Crystal, Case, Functional, Remark, Result
MoCl5* on Si-terminated Mo3Si(110), -, detailed balance with unit sticking on optB88-vdW//rev-vdW-DF2, the same calculation in rev-vdW-DF2 missed its lab check on binding energies, log10 of the rate constant for desorption in s⁻¹ at 200 °C -19.4; log10 of the rate constant for desorption in s⁻¹ at 300 °C -12.8; log10 of the rate constant for desorption in s⁻¹ at 400 °C -8.3
hydrogenated amorphous silicon carbonitride (SiCN:H) with 21% H (modelled as Si46N32C26H28), "reaction Si-C + H2O → Si-OH + H-C of one molecule with one Si-C bond, at one 2.08 Å bond picked as typical, with the attacked Si bonded to 1 H, 1 N and 2 C, and the leaving C to 1 H and 3 Si at angles of 93°, 120° and 138° to the bond, with the molecule beside it, before it reacts", r2SCAN+rVV10, the glass is a bond-switching model, Bader charge on Si at the site of attack 2.66 e; Bader charge of the leaving carbon -1.91 e; Bader charge of the oxygen from the molecule -1.30 e; partial charge (Bader) on the transferred H 0.62 e